First-principles data

HSE06 on r2SCAN+rVV10 geometries run on cation-anion co-doped ZrO₂ (Y on 6.25% of metal sites, F on 3.12% of anion sites) in the antipolar orthorhombic Pbca phase, relaxed lattice parameters and positions (zero stress), one Zr₃₀Y₂O₆₂F₂ SQS, no configurational averaging (remark: not checked against measurements) finished: calculated band gap (counting any defect levels) = 5.45 eV
DFT (PBEsol) run on tetragonal (P42/nmc) Hf0.5Zr0.5O2 with Gd on 12.5% of the cation sites and compensating vacancies on 3.12% of the O sites, clamped to the polar phase's (111) plane at +2% biaxial strain, in its own lowest orientation, one quasi-random Hf14Zr14Gd4O62 cell (remark: not checked against measurements; the tetragonal cell is distorted, and is tetragonal only on average) finished: shortest edge of the pseudocubic cell = 5.146 Å, middle edge of the pseudocubic cell = 5.166 Å, longest edge of the pseudocubic cell = 5.192 Å
transition-state theory on HSE06-D3(BJ)//r2SCAN+rVV10 run on a-SiO₂ with an OH site density of 4.1 sites/nm², AlCl3 adsorbed on a full inhibitor layer of (dimethylamino)trimethylsilane (bound by SiMe3(NMe2) + H* → SiC3H9* + C2H7N; 2.8 per nm²), 1.45 nm² periodic slab, gas held at 10 Pa (remark: not checked against measurements; one patch of a glass that a learned potential made; the slab has a lower form; with estimated vibrations) finished: log10 of the equilibrium fractional coverage by the intact molecule, ignoring reactions (250 °C) = -4.3
r2SCAN with a full core hole run on amorphous In-Ga-Zn oxide (In:Ga:Zn = 10:1:1), O atom (neighbours In at 2.13 Å (which has 5 O), In at 2.15 Å (6 O), In at 2.19 Å (5 O), Zn at 2.24 Å (4 O)), defect-free, quenched sample 2, 1 eV broadening, energy scale calibrated to ZnO's measured peak (remark: such values missed their lab check; a learned potential made the glass) finished: onset of the O K-edge absorption (where the cross-section reaches 0.25 Mb) = 531.63 eV, centroid of the O K-edge absorption (over 528 to 548 eV) = 538.22 eV, peak energy of the O K-edge absorption (1st of 2 peaks) = 533.8 eV, peak energy of the O K-edge absorption (2nd of 2 peaks) = 537.4 eV
HSE06 on r2SCAN geometries run on amorphous InGaZnO4 (cooled at 270 K/ps), Zn atom (neighbours O at 1.92, 2.02, 2.02 and 2.10 Å; nearest metal Zn at 2.79 Å; 4.15 Å from the defect) at interstitial H (charge 0; as H on metal; nearest metals Zn at 1.7 Å, Ga at 2.4 Å, Zn at 2.5 Å, Ga at 2.8 Å and In at 3.0 Å) (remark: a learned potential made the glass; the structure isn't a minimum in HSE06; this form is never the stable one in HSE06) finished: net s spin on the atom (in its PAW sphere) = -0.001 electrons, net p spin on the atom (in its PAW sphere) = 0.002 electrons, net d spin on the atom (in its PAW sphere) = 0.004 electrons
PBE0-D3(BJ) run on gas-phase reaction SiH3OCH(CH2N(CH3)2)(CH3) → CH3N(CH3)CH2C(CH3)O + SiH4 (remark: the same calculation in ωB97M-V missed its lab check on main-group barriers) finished: activation enthalpy at 298 K (one step) = 241.9 kJ/mol, activation entropy at 298 K and 1 bar (one step) = -13 J/(mol K)
transition-state theory on optB88-vdW//r2SCAN+rVV10 run on amorphous Si3N4 with 4.3 NH2 and 4.3 NH per nm², reaction [C5H7O2]* + Ru(PhEt)(Et-chd) → [C5H7O2]Ru(PhEt)* + Et-chd (Ru(PhEt)(Et-chd) = (1-ethyl-1,4-cyclohexadiene)(ethylbenzene)ruthenium) at a full inhibitor layer of acetylacetone (enol) (bound by Hacac + NH2* → C5H7O2* + NH3; 3.4 per nm²), 1.16 nm² cell, gas at 10 Pa (remark: not checked against measurements; crowded by its periodic images; from a constrained structure, not a true saddle; its edge-sharing tetrahedra may be unusually reactive; one patch of a glass that a learned potential made; the products lie above the transition state; the slab has a lower form; with estimated vibrations) finished: Arrhenius activation energy of the reaction from the adsorbed state (250 °C) = 2.17 eV, log10 of the rate constant of the reaction from the adsorbed state in s⁻¹ (250 °C) = -5.4
r2SCAN meta-GGA run on monoclinic HfO₂, substitutional lanthanum on the hafnium site, charge state -1 finished: distance from La to O (the 4th nearest O) = 2.39 Å, stretching force constant between La and O (the 4th nearest O) = 3.7 eV/Å², distance from La to O (the 5th to 6th nearest O) = 2.42 Å, stretching force constant between La and O (the 5th to 6th nearest O) = 3.3 eV/Å², distance from La to O (the 7th nearest O) = 2.43 Å, stretching force constant between La and O (the 7th nearest O) = 3.3 eV/Å²
r2SCAN on r2SCAN+rVV10 geometries run on 2×1-reconstructed Si(100) slab with both atoms of every dimer singly H-terminated, surface Si atom (bonded to 3 Si, and to Ti of the adsorbate; 0.2 Å above the adsorbate-free surface's top heavy atom) beside the adsorbed product of the step Si-H* + Ti(NMe2)4 → Si-Ti(NMe2)3* + HNMe2, θ = 0.85 nm⁻² (remark: the product may have lower forms) finished: Bader charge of Si (ground state) = -0.18 e, Bader charge of Si (with the core hole, counting its charge) = -1.32 e
B3LYP-D4/C-PCM run on TS2 of Si-N scission by H₂SO₄(aq) (silicon nitride modeled as the cluster Si(NH₂)₃-NH₂), 3 further explicit waters, etchant at 1 mol/L, its parts already together, associative path; at this point: Si-N breaks finished: Si-N distance (bond to the leaving group) = 3.124 Å, magnitude of the imaginary frequency = 81 cm-1
HSE06-D3//r2SCAN+rVV10 run on O adatom on clean GaSb(110), θ = 0.63 nm⁻² (remark: the same calculation in r2SCAN+rVV10 missed its lab check) finished: adsorption energy (negative if bound) = -4.43 eV, adsorption energy (against half a free O2 molecule) = -1.71 eV
ωB97M-V//PBE0-D3(BJ) run on gas-phase reaction Si(GeH3)Cl3 → SiCl3 + GeH3 finished: bond dissociation enthalpy at 298 K = 307.6 kJ/mol, Gibbs energy of reaction at 298 K and 1 bar = 258 kJ/mol, Gibbs energy of reaction at 500 K and 1 bar = 223 kJ/mol, Gibbs energy of reaction at 700 K and 1 bar = 189 kJ/mol